Task: estimate the r²SCAN result for calcium pentafluoroaluminate [C222_1].
Answer: ΔH_f -4.00 eV atom⁻¹

Q: What does r²SCAN give for FeMnNi2 [P4/mmm]?
A: The ΔH_f is -0.14 eV atom⁻¹.

Task: estimate the HSEsol result for AgAlTe4Zn2 [I-4].
Answer: ΔH_f -0.51 eV atom⁻¹

Task: estimate the r²SCAN result for double perovskite barium indium niobate.
Answer: ΔH_f -2.90 eV atom⁻¹

Q: What does r²SCAN give for MgO4TlV [R3]?
A: The ΔH_f is -2.36 eV atom⁻¹.

Q: What does r²SCAN give for Na2S4SnZr [Cmmm]?
A: The ΔH_f is -1.26 eV atom⁻¹.

Q: What does r²SCAN give for thallium monosulfide [C2]?
A: The ΔH_f is -0.30 eV atom⁻¹.
Experimentally, TlS (I4/mcm) has a formation enthalpy of -52.72 kJ/mol (298 K).

Q: What does r²SCAN give for O4OsRb2 [C2/m]?
A: The ΔH_f is -1.44 eV atom⁻¹.

Task: estimate the r²SCAN result for B2CTiV2 [Cmmm].
Answer: ΔH_f -0.91 eV atom⁻¹

Q: What does r²SCAN+rVV10 give for Cl6Ga2Hf [Fm-3m]?
A: The ΔH_f is -1.55 eV atom⁻¹.

Q: What does r²SCAN+D4 give for Cl3H2N [P2_1/m]?
A: The ΔH_f is -0.19 eV atom⁻¹.

Task: estimate the r²SCAN result for CuPdPt [R3m].
Answer: ΔH_f -0.09 eV atom⁻¹

Task: estimate the r²SCAN result for lead silicofluoride [Fm-3m].
Answer: ΔH_f -3.10 eV atom⁻¹

Task: estimate the r²SCAN+rVV10 result for ClF4O2Sb3 [P-1].
Answer: ΔH_f -1.98 eV atom⁻¹

Q: What does r²SCAN give for Al3Cl3I12La2 [R32]?
A: The ΔH_f is -1.36 eV atom⁻¹.

Q: What does r²SCAN+rVV10 give for CuI6Nb [P2/m]?
A: The ΔH_f is -0.41 eV atom⁻¹.